First-principles data

| crystal | space group | case | experimental value | theory | remark | result |
|---|---|---|---|---|---|---|
| (001) Ni2Ti3Si4 surface | #12 | 20.4 Å thick | - | DFT-r2SCAN | - | theoretical band gap 0.00 eV |
| AgCs4I3 | #65 | Hg_Ag, 1 out of 4 | - | DFT-PBEsol | - | net spin moment of the cell 1 μB; largest spin moment on one atom 0.264 μB |
| Sc4Si3 | I-43d | C substituting for Si, 1 in 12 | - | DFT-r2SCAN | - | density of states within about 0.4 eV of the Fermi level 0.428 states/eV per atom |
| (11-20) SnGe8C surface | #160 | 5.9 Å thick | - | DFT-PBEsol | - | density of states within about 0.2 eV of the Fermi level 0.272 states/eV per atom |
| (11-20) AlZnCuCa surface | #160 | 8.5 Å thick | - | BLYP | - | work function 3.60 eV |
| NiCl2 | P63mc | - | NiCl2 (CdCl2 type, R-3m): ordered moment = 2.11 μB (for Ni) | DFT-PBEsol | - | largest spin moment on one atom 1.424 μB |
| Cu3Ag5 | #99 | - | - | r2SCAN+rVV10 | - | density of states within about 0.4 eV of the Fermi level 0.274 states/eV per atom |
| α-MoNiO4 | - | - | optical gap = 2.81 eV (powder, UV-Vis diffuse reflectance) | PBEsol+SOC | - | theoretical widest gap near the Fermi level 0.974 eV; theoretical gap between filled and empty levels 0.974 eV |
| Ba3AlN3 | P63/m | (0001) surface, 11.1 Å film | - | DFT-HSE06 | doubtful: it includes the strain energy of another functional's geometry | surface energy 0.40 J/m² |
| (0001) Pd3V surface | #194 | 8.8 Å thick | - | DFT (LDA) | - | work function 5.18 eV |
| ordered In0.625Ga0.375As | #6 | - | - | r2SCAN0+SOC | - | theoretical widest gap near the Fermi level 1.267 eV; theoretical gap between filled and empty levels 1.267 eV |
| Ni2Co5 | - | slab model of the (001) surface, ≈11-Å-thick layer, film plane {210} in the underlying cubic frame, outermost Co exchanged for Ru | - | DFT-r2SCAN | - | density of states within about 0.2 eV of the Fermi level 0.814 states/eV per atom; spin polarisation near the Fermi level -66.23 %; largest spin moment on one atom 2.024 μB |
| MgCaSrP2 | - | slab model of the (110) surface, roughly 8 angstroms thick, using the ordered phase's crystallographic axes | - | MGGAC | - | electron affinity 1.64 eV |
| SrPd4Bi2 | - | (001) film, about 11 Å thick (on the ordered crystal's own axes) | - | DFT-r2SCAN | - | theoretical band gap 0.00 eV |
| HfSi2O6 | C2/c | neutral O vacancy (site 1 of 3), 36-atom cell | - | DFT-HSE06 | - | theoretical widest gap near the Fermi level 4.630 eV; theoretical gap between filled and empty levels 4.630 eV |
| (100) BiVO3 surface | #62 | 8.4 Å thick | - | r2SCAN+rVV10 | - | ionization potential 4.06 eV |
| (100) Nb2ScSi2 surface | #127 | 10.3 Å thick | - | r2SCAN+D3(BJ)-ATM | - | surface energy 2.94 J/m² |
| In2Pd2Sc | #164 | - | - | WC | - | density of states within about 0.2 eV of the Fermi level 0.378 states/eV per atom |
| Ta2Hf3C5 | #12 | neutral Hf_Ta, calculated in a cell of 30 atoms | - | r2SCAN+D3(BJ)-ATM | - | density of states within about 0.4 eV of the Fermi level 0.224 states/eV per atom |
| Sn2PbSSe2 | #139 | neutral v_Se, 30 atoms per supercell, pure elements as reference | - | LDA+SOC | doubtful: it includes the strain energy of another functional's geometry | formation energy 2.31 eV |
| ordered Hg0.5Zn0.5Se | #122 | In_Hg, 1 out of 10 | - | DFT-r2SCAN | - | lattice constant a 5.959 Å; lattice constant c 11.76 Å; mean distance from the doped site to its 4 nearest neighbours 2.638 Å; change in volume per atom 0.966 % |
| Ag2SnTiS4 | Pmn21 | (010) surface, 13.1 Å film | - | HISS | - | theoretical smallest direct gap 2.161 eV |
| D022 Pd3Ta | #139 | Re_Pd (site 1 of 2), 1 out of 27 | - | TM | doubtful: it includes the strain energy of another functional's geometry | substitution energy 1.51 eV |
| FeTi3S6 | #163 | neutral v_Ti (site 2 of 2), 40 atoms per supercell, pure elements as reference | - | DFT-r2SCAN | - | formation energy 4.30 eV |
| (100) NiSrAs2 surface | #63 | 8.7 Å thick | - | DFT-r2SCAN | - | mean distance to the nearest neighbour 2.536 Å; distance between the film's outermost nuclei 6.667 Å; shortest distance between two atoms 2.297 Å |
| AgNi2Si | - | slab model of the (110) surface, slab thickness of about 8 Å, indexed in the ordered cell, Ag atoms nearest the surface replaced with Cu | - | SOGGA | - | work function 4.61 eV |
| ordered Sc0.5In0.5N | #51 | C_N (next to 5 In and 1 Sc), 1 out of 16 | - | DFT-HSE06 | - | substitution energy 3.49 eV |
| ordered W0.5Mo4.5Ge2Si | #1 | Al_Si (next to 10 Mo), 1 out of 4 | - | DFT-r2SCAN | - | substitution energy 0.35 eV |
| Ni3Pd2Co3 | #156 | - | - | DFT-PBEsol | - | density of states within about 0.4 eV of the Fermi level 1.193 states/eV per atom; spin polarisation near the Fermi level -68.05 %; largest spin moment on one atom 1.830 μB |
| In9Zr2 | #147 | - | - | DFT-r2SCAN | - | density of states within about 0.4 eV of the Fermi level 0.413 states/eV per atom |
| InCu3Ag | #2 | neutral In_Cu (site 4 of 4), 30 atoms per supercell, pure elements as reference | - | r2SCAN+SOC | doubtful: it includes the strain energy of another functional's geometry | formation energy 0.31 eV |
| ZnAgTi4 | #123 | - | - | SevenNet-l3i5 (machine-learned potential) | - | lowest optical phonon at the zone centre (negative if imaginary) 73.97 cm⁻¹ |